At the r²SCAN level, zirconium nickel germanide (ZrNiGe4) [P4/mmm] shows an atomic volume of 17.7 Å3/atom.

At the r²SCAN level, Hf2ZrVMn2Si4 [Cm] (+0.8% uniaxial strain along [010]) shows an atomic volume of 15.2 Å3/atom.

According to r²SCANh, normal spinel MgAl2O4 (-1.5% biaxial strain in the (110) plane) has a computed electronic band gap of 7.20 eV.

At the MS1 level, BAl3P2As2 [Cmm2] shows an E_form of -0.44 eV/atom.

According to r²SCAN, sodium gold sulfide (NaAuS2) [Cmcm] has an atomic volume of 25.4 Å3/atom.

At the DFT-LDA level, AgAlSTe [Cc] (P1 order with 67% unlike pairs) (remark: doubtful: it includes the strain energy of another functional's geometry) shows a ΔE relative to the I212121 configuration of -14.19 meV atom⁻¹.

According to GGA-PBEsol, cadmium mercury zinc telluride (CdHgZn3Te5) [R3m] has an E_form of -0.32 eV/atom.

According to GGA-PBEsol, K2GeI4 [I4/mmm] has a theoretical density of 3.757 g/cc, an average distance from each atom to its closest neighbor of 3.060 Å, a unit-cell edge length a of 5.738 Å, a cell parameter along the c axis of 17.68 Å and an average distance from the K site to its 9 nearest neighbors of 3.873 Å.

According to r²SCAN+rVV10, copper scandium aluminum oxide (CuSc2AlO5) [P3m1] has a unit-cell edge length a of 3.105 Å, a cell parameter along the c axis of 12.29 Å, a theoretical density of 4.215 g/cc and an average distance from each atom to its closest neighbor of 1.998 Å.

At the r²SCAN+D3(BJ) level, magnesium mercury zinc oxide (MgHg2ZnO4) [Pmm2] shows an E_form of -1.13 eV/atom.

At the r²SCAN+rVV10 level, BAl3N3Sb [P3m1] shows a D(E) averaged from about 0.2 eV below to about 0.2 eV above EF of 0.143 states/eV per atom.

According to r²SCAN, the Ta-W-Ir compound TaWIr6 [P-6m2] (+1% biaxial strain in the (0001) plane) has a D(E) averaged from about 0.2 eV below to about 0.2 eV above EF of 0.438 states/eV per atom, a ΔE vs. the undeformed cell of 6.272 meV atom⁻¹ and an avg. in-plane stress (+ = tension) of 6.989 GPa.